Computed values

compound; space group; system; method; remark; result; lab value
IrGe2; Fm-3m; -; G0W0@r²SCAN; -; "G0W0 electron lifetime at 2 eV 12.9 fs; electron inelastic mean free path λ at 2 eV in the G0W0 approximation 10.6 nm; electron inelastic mean free path λ at 5 eV in the G0W0 approximation 1.9 nm; τ_h at 2 eV (G₀W₀) 7.4 fs; hot-hole inelastic mean free path λ_h at 2 eV from one-shot GW 3.1 nm"; -
zinc-blende GaN; F-43m; temperature: 300; HSE06; -; "c-axis lattice thermal conductivity at room temperature from the Boltzmann transport equation with HSE06 226.32 W/mK; relative increase in HSE06 κ_ph at room temperature with all elements monoisotopic 44.2 %"; GaN (P63mc): thermal conductivity 200 W/(m K) (along c)
Li2Ti2NiPdIn2; P-4m2; temperature: 600, bands: hse06, carriers: holes, doping: 19; perturbation theory (r²SCAN); -; electronic dielectric constant supplied to AMSET 24.6; -
rock-salt ThC; Fm-3m; -; r2SCAN; -; "mass per unit volume 10.51 g/cm³; ΔE vs. competing phases -2 meV atom⁻¹; E_coh 7.19 eV per atom; total DOS at the Fermi energy 0.40 per eV per atom"; density 10.67 g/cm³ (cubic, theoretical), cohesive energy 7.35 eV per atom (cubic, atomization energy from thermochemical data at 298 K)
LaNdRhIrO6; P21; (111) surface; r2SCAN; may be polar; surface formation energy 1.8 J m⁻²; -
NaYMgF6; P3; temperature: 300; Boltzmann equation in PET-MAD, on a structure that the potential relaxed and DFT didn't; -; "relative coherence contribution to the lattice thermal conductivity at room temperature (BTE, machine-learned potential) 22.00 %; proportion of heat-carrying phonon scattering due to 4-phonon interactions at room temperature (Peierls-Boltzmann equation, machine-learning force field) 12.0 %; phonon mean free path at which the normalized cumulative κ_L reaches 0.5 (BTE with an MLFF, T = 300 K) 7.6 nm; BTE-calculated a-axis lattice thermal conductivity κ_L at room temperature using a machine learning potential (MLP) 2.44 W/mK; lattice thermal conductivity κ_b at room temperature from BTE calculations with an ML potential 2.44 W/mK; c-axis lattice thermal conductivity at room temperature from the Boltzmann transport equation with a machine-learned potential 2.46 W/mK"; -
CaIr2P2; I4/mmm; -; r2SCAN; -; "mass per unit volume 10.33 g/cm³; ΔE vs. competing phases 172 meV atom⁻¹; E_coh 5.47 eV per atom; total DOS at the Fermi energy 0.39 per eV per atom"; -
ordered K3Ta1.5Nb1.5O12B2(0001) slab; P-62m; -; r2SCAN; may be polar; surface formation energy 1.0 J m⁻²; -